Calculated properties

r²SCAN+rVV10 run on SnTe3 [P-3m1, No. 164] finished: density = 6.44 g/cm³, cohesive energy = 2.84 eV/atom, states at Fermi level = 0.22 per eV per atom
r2SCAN run on Ba3Sn3Bi4 [P21/m] finished: density = 7.03 g/cm³, energy above competing phases = 52 meV/atom, cohesive energy = 3.14 eV/atom, states at Fermi level = 0.34 per eV per atom
HSE06 run on Rb6PbMgSc4S12 [P-1, No. 2] finished: density = 3.66 g/cm³, energy above competing phases = 54 meV/atom
r2SCAN run on Ni6TeO6F6 [R-3, No. 148] finished: density = 5.02 g/cm³, cohesive energy = 4.39 eV/atom
r²SCAN+rVV10 run on RuSb [P63/mmc] finished: density = 9.84 g/cm³, cohesive energy = 4.84 eV/atom, states at Fermi level = 0.562 per eV per atom
r2SCAN run on V5O6 [Fddd] finished: density = 5.23 g/cm³, energy above competing phases = 18 meV/atom, cohesive energy = 6.12 eV/atom, states at Fermi level = 0.27 per eV per atom
r²SCAN+U run on GaMoO3 [R-3, No. 148] finished: density = 6.56 g/cm³, energy above competing phases = 25 meV/atom
r²SCAN+rVV10 run on Sn3NbTe5 [Cm, No. 8] finished: density = 6.48 g/cm³, energy above competing phases = 44 meV/atom, cohesive energy = 3.63 eV/atom, states at Fermi level = 0.19 per eV per atom
r2SCAN run on Fe3CoAl4 [Cmmm, No. 65] finished: density = 5.67 g/cm³, energy above competing phases = 41 meV/atom, cohesive energy = 4.41 eV/atom, states at Fermi level = 0.21 per eV per atom
r²SCAN+rVV10 run on CuIn2GeO6 [C2/c, No. 15] finished: density = 6.26 g/cm³, energy above competing phases = 28 meV/atom, cohesive energy = 4.72 eV/atom
r2SCAN run on Co7Ge2 [Im-3m, No. 229] finished: density = 9.02 g/cm³, energy above competing phases = 62 meV/atom, cohesive energy = 4.52 eV/atom, states at Fermi level = 0.60 per eV per atom
r2SCAN run on Ba10Mo10O29 [P4/m, No. 83] finished: density = 6.97 g/cm³, energy above competing phases = 42 meV/atom, cohesive energy = 5.82 eV/atom, states at Fermi level = 0.30 per eV per atom
r2SCAN run on Sr3ZrSe5 [C2/m, No. 12] finished: density = 4.67 g/cm³, energy above competing phases = 60 meV/atom, cohesive energy = 4.68 eV/atom, states at Fermi level = 0.11 per eV per atom
r²SCAN+rVV10 run on Y2MgTe4 [Imma, No. 74], treated as non-magnetic finished: density = 5.32 g/cm³, cohesive energy = 4.39 eV/atom
r2SCAN run on FeGa2AlN4 [P2_1, No. 4] finished: density = 5.17 g/cm³, cohesive energy = 4.85 eV/atom
r2SCAN run on MgNH [P-3m1], no spin finished: density = 1.92 g/cm³, cohesive energy = 3.65 eV/atom
r2SCAN run on MnFe3N4 [I-42m, No. 121] finished: density = 5.32 g/cm³, cohesive energy = 4.76 eV/atom, states at Fermi level = 0.327 per eV per atom
r2SCAN run on Hf3CN [R3m] finished: density = 12.98 g/cm³, energy above competing phases = 18 meV/atom, cohesive energy = 7.56 eV/atom, states at Fermi level = 0.60 per eV per atom
r²SCAN+rVV10 run on InAlAs2 [Pna2_1, No. 33] finished: density = 4.81 g/cm³, energy above competing phases = 5 meV/atom, cohesive energy = 3.61 eV/atom
r²SCAN+rVV10 run on Ag4PtSe3 [P-1, No. 2] finished: density = 9.18 g/cm³, energy above competing phases = 46 meV/atom, cohesive energy = 3.53 eV/atom, states at Fermi level = 0.19 per eV per atom
r2SCAN run on In2HfO5 [P2_1/c, No. 14] finished: density = 8.06 g/cm³, energy above competing phases = 60 meV/atom, cohesive energy = 5.69 eV/atom
r2SCAN run on CaMnZnP2 [P2_1/c, No. 14] finished: density = 3.85 g/cm³, cohesive energy = 3.63 eV/atom
r2SCAN run on Be3Al2C3 [R3m, No. 160] finished: density = 2.93 g/cm³, energy above competing phases = 106 meV/atom, cohesive energy = 5.33 eV/atom
r2SCAN run on W4Zn3 [Cm, No. 8] finished: density = 14.56 g/cm³, energy above competing phases = 17 meV/atom, cohesive energy = 5.17 eV/atom, states at Fermi level = 0.31 per eV per atom
r²SCAN+U+rVV10 run on Fe2(SeO3)3 [P1, No. 1] finished: density = 4.13 g/cm³
r²SCAN+rVV10 run on Ni2Ir2S5 [C2/c, No. 15] finished: density = 7.71 g/cm³, energy above competing phases = 153 meV/atom, cohesive energy = 4.85 eV/atom, states at Fermi level = 0.60 per eV per atom
r²SCAN+rVV10 run on PmP2O6Br [P-1, No. 2] finished: density = 3.93 g/cm³, energy above competing phases = 23 meV/atom
r2SCAN run on LaMg2GaO5 [P-1, No. 2] finished: density = 5.24 g/cm³, energy above competing phases = 59 meV/atom, cohesive energy = 5.62 eV/atom
r²SCAN+rVV10 run on Ag2ScSbO5 [P3, No. 143] finished: density = 6.38 g/cm³, energy above competing phases = 39 meV/atom, cohesive energy = 4.83 eV/atom
r²SCAN+rVV10 run on MgTiTe [P3m1, No. 156] finished: density = 4.04 g/cm³, energy above competing phases = 139 meV/atom, cohesive energy = 3.63 eV/atom, states at Fermi level = 0.28 per eV per atom
r²SCAN+U run on LiZn2CoMn2O8 [P2_12_12_1, No. 19] finished: density = 5.23 g/cm³, energy above competing phases = 16 meV/atom
r2SCAN run on HgSiI2F6 [P-1, No. 2] finished: density = 5.39 g/cm³, energy above competing phases = -12 meV/atom, cohesive energy = 3.49 eV/atom